Simulation summary

formula	symmetry	system	functional	remark	result
triclinic Br2Cl4Si	P1, no. 1	gap: HSE06, wavelength: 360, thickness: 500	r2SCAN+rVV10	-	calculated Kane energy at the minimum direct band gap 2.00 eV
GeBr2	P-3	-	r2SCAN+rVV10	-	calculated E_gap 2.59 eV
ScRh3B2	P6/mmm	-	r2SCAN+rVV10, from the Fermi surface	-	average plasma frequency 3.96 eV
Ti4Tc2C5	P-3m1	-	r²SCAN	-	ΔE_f -0.74 eV atom⁻¹
rhombohedral intermetallic Sr4NiPt	R-3m, no. 166	wavelength: 633, thickness: 10	PBEsol, for the best-conducting or the mean polarisation	-	lowest plasmon energy for the electric field along the most conductive direction or averaged over directions 6.91 eV
orthorhombic cesium cadmium germanide (Cs2CdGe4)	Imm2, no. 44	-	r2SCAN+rVV10	without LO-TO splitting	highest Γ-point phonon frequency 272 cm^-1
orthorhombic calcium tin nitride (Ca3SnN)	Pnma, no. 62	wavelength: 633, thickness: 10	r2SCAN+rVV10	-	a* (+ red, − green) -5; b* value -3; C* 6; fraction of incident solar radiation absorbed by a flat surface 58 %; T_vis (daylight, 10 nm thick film) 34 %; spectral width of the hyperbolic region 1.22 eV
Mg2MnSbN	P4/mmm	-	r²SCAN	-	cell volume per atom 16.1 Å³ per atom